When the (110) surface of TaIr [I41/amd] (9.6 Å film) is calculated with r²SCAN, the average nearest-neighbour interatomic distance is 2.624 Å, the film thickness (nucleus to nucleus) is 7.936 Å and the shortest interatomic contact is 2.525 Å.

When the (11-20) surface of FrRhF6 [R-3] (8.0 Å film) is calculated with r²SCAN, the average nearest-neighbour interatomic distance is 2.023 Å, the film thickness (nucleus to nucleus) is 6.924 Å and the shortest interatomic contact is 1.848 Å.

When the (100) SrHfPt surface [P4/nmm] (d_slab = 4.7 Å) is calculated with r²SCAN, the average nearest-neighbour interatomic distance is 2.692 Å, the film thickness (nucleus to nucleus) is 3.189 Å and the shortest interatomic contact is 2.507 Å.

When the (100) surface of BeHg3Te4 [I-42m] (6.3 Å film) is calculated with HSE, the average nearest-neighbour interatomic distance is 2.526 Å, the film thickness (nucleus to nucleus) is 7.329 Å and the shortest interatomic contact is 2.415 Å.

When the (100) PrRuGe surface [P4/nmm] (d_slab = 4.2 Å) is calculated with GGA-PBEsol, the average nearest-neighbour interatomic distance is 2.473 Å, the film thickness (nucleus to nucleus) is 2.304 Å and the shortest interatomic contact is 2.471 Å.

When the (10-10) PdNiCu2 surface [R-3m] (d_slab = 4.5 Å) is calculated with GGA-PBEsol, the average nearest-neighbour interatomic distance is 2.410 Å, the film thickness (nucleus to nucleus) is 4.222 Å and the shortest interatomic contact is 2.326 Å.

When the (010) Ba2AlSiP surface [P21/m] (d_slab = 4.3 Å) is calculated with HSE, the average nearest-neighbour interatomic distance is 2.666 Å, the film thickness (nucleus to nucleus) is 3.475 Å and the shortest interatomic contact is 2.322 Å.

We ran r²SCAN on the (100) Sc2InGa2N5 surface [C2/m] (d_slab = 10.4 Å) and found that its average nearest-neighbour interatomic distance is 2.081 Å, its film thickness (nucleus to nucleus) is 9.688 Å and its shortest interatomic contact is 1.917 Å.

We ran r²SCAN on the (11-20) Ba2SrAg surface [R3m] (d_slab = 6.8 Å) and found that its average nearest-neighbour interatomic distance is 3.495 Å, its film thickness (nucleus to nucleus) is 4.941 Å and its shortest interatomic contact is 3.146 Å.

When the (110) V3Al surface [P4/mmm] (d_slab = 6.5 Å) is calculated with r²SCAN, the average nearest-neighbour interatomic distance is 2.520 Å, the film thickness (nucleus to nucleus) is 4.478 Å and the shortest interatomic contact is 2.444 Å.

We ran HSE06+D3 on a two-dimensional (2D) nanosheet of Cu2TeCl6 [R-3] (1 ML) and found that its average nearest-neighbour interatomic distance is 2.283 Å, its thickness t measured between outermost atomic centres is 2.994 Å and its cell length a is 6.547 Å.

When the (110) Li2NiIn surface [F-43m] (d_slab = 6.5 Å) is calculated with r²SCAN, the average nearest-neighbour interatomic distance is 2.561 Å, the film thickness (nucleus to nucleus) is 4.699 Å and the shortest interatomic contact is 2.404 Å.

When the (100) Pt2Ni5 surface [C2/m] (d_slab = 11.9 Å) is calculated with GGA-PBEsol, the average nearest-neighbour interatomic distance is 2.456 Å, the film thickness (nucleus to nucleus) is 11.07 Å and the shortest interatomic contact is 2.385 Å.

We ran r²SCAN on the (10-10) Ca2Pd3Sb surface [P63/mmc] (d_slab = 14.5 Å) and found that its average nearest-neighbour interatomic distance is 2.821 Å, its film thickness (nucleus to nucleus) is 13.13 Å and its shortest interatomic contact is 2.621 Å.

When the (10-11) Pd2AuSi4 surface [R-3m] (d_slab = 10.0 Å) is calculated with r²SCAN, the average nearest-neighbour interatomic distance is 2.450 Å, the film thickness (nucleus to nucleus) is 8.322 Å and the shortest interatomic contact is 2.402 Å.

We ran HSE on the (11-20) MgTiN2 surface [R-3m] (d_slab = 4.5 Å) and found that its average nearest-neighbour interatomic distance is 2.013 Å, its film thickness (nucleus to nucleus) is 2.993 Å and its shortest interatomic contact is 1.935 Å.

We ran r²SCAN on the (110) MgZr3Pt2PdAl2 surface [Amm2] (d_slab = 3.5 Å) and found that its average nearest-neighbour interatomic distance is 2.557 Å, its film thickness (nucleus to nucleus) is 2.973 Å and its shortest interatomic contact is 2.482 Å.

We ran r²SCAN on the (010) VPd11 surface [Cmmm] (d_slab = 17.4 Å) and found that its average nearest-neighbour interatomic distance is 2.681 Å, its film thickness (nucleus to nucleus) is 15.53 Å and its shortest interatomic contact is 2.618 Å.

We ran HSE on the (100) surface of CuInS2 [Pnma] (12.8 Å film) and found that its average nearest-neighbour interatomic distance is 2.283 Å, its film thickness (nucleus to nucleus) is 12.22 Å and its shortest interatomic contact is 2.155 Å.

When the (10-10) La2PtAs2 surface [P63/mmc] (d_slab = 15.0 Å) is calculated with r²SCAN, the average nearest-neighbour interatomic distance is 2.834 Å, the film thickness (nucleus to nucleus) is 13.57 Å and the shortest interatomic contact is 2.415 Å.

When the (100) surface of YFeB [P4/nmm] (12.3 Å film) is calculated with GGA-PBEsol, the average nearest-neighbour interatomic distance is 2.232 Å, the film thickness (nucleus to nucleus) is 10.53 Å and the shortest interatomic contact is 1.910 Å.

We ran r²SCAN on the (100) surface of Sr2NiO3Cl [P4/nmm] (5.7 Å film) and found that its average nearest-neighbour interatomic distance is 2.213 Å, its film thickness (nucleus to nucleus) is 4.090 Å and its shortest interatomic contact is 1.822 Å.

When the (100) Cd2OSe surface [Cmc21] (d_slab = 3.7 Å) is calculated with r²SCAN, the average nearest-neighbour interatomic distance is 2.198 Å, the film thickness (nucleus to nucleus) is 3.104 Å and the shortest interatomic contact is 2.074 Å.

When the (110) surface of MgAg8Sn2 [C2/m] (3.9 Å film) is calculated with r²SCAN, the average nearest-neighbour interatomic distance is 2.759 Å, the film thickness (nucleus to nucleus) is 3.374 Å and the shortest interatomic contact is 2.738 Å.

When the (100) LaFeCoB2 surface [I-4m2] (d_slab = 7.3 Å) is calculated with r²SCAN, the average nearest-neighbour interatomic distance is 2.108 Å, the film thickness (nucleus to nucleus) is 5.616 Å and the shortest interatomic contact is 1.895 Å.

When the (100) surface of Zr2Sb [I4/mmm] (6.1 Å film) is calculated with r²SCAN, the average nearest-neighbour interatomic distance is 2.906 Å, the film thickness (nucleus to nucleus) is 4.268 Å and the shortest interatomic contact is 2.822 Å.

We ran r²SCAN on the (001) PdAu3Al surface [C2/m] (d_slab = 18.4 Å) and found that its average nearest-neighbour interatomic distance is 2.613 Å, its film thickness (nucleus to nucleus) is 17.46 Å and its shortest interatomic contact is 2.511 Å.

We ran HSE on the (001) surface of NaGaAs [C2/m] (7.1 Å film) and found that its average nearest-neighbour interatomic distance is 2.659 Å, its film thickness (nucleus to nucleus) is 4.630 Å and its shortest interatomic contact is 2.539 Å.

We ran HSE on the (11-20) ordered ZnS0.25Se0.75 surface [P3m1] (d_slab = 7.9 Å) and found that its average nearest-neighbour interatomic distance is 2.365 Å, its film thickness (nucleus to nucleus) is 6.397 Å and its shortest interatomic contact is 2.255 Å.

When the (11-20) ordered Mg0.5Cd0.5S surface [R3m] (d_slab = 6.1 Å) is calculated with HSE, the average nearest-neighbour interatomic distance is 2.425 Å, the film thickness (nucleus to nucleus) is 4.435 Å and the shortest interatomic contact is 2.358 Å.

When the (11-20) Li2BaSrSb2 surface [P-3m1] (d_slab = 7.2 Å) is calculated with HSE, the average nearest-neighbour interatomic distance is 2.944 Å, the film thickness (nucleus to nucleus) is 5.742 Å and the shortest interatomic contact is 2.692 Å.

When the (110) MgSc2Fe surface [P4/mmm] (d_slab = 8.8 Å) is calculated with r²SCAN, the average nearest-neighbour interatomic distance is 2.699 Å, the film thickness (nucleus to nucleus) is 6.727 Å and the shortest interatomic contact is 2.478 Å.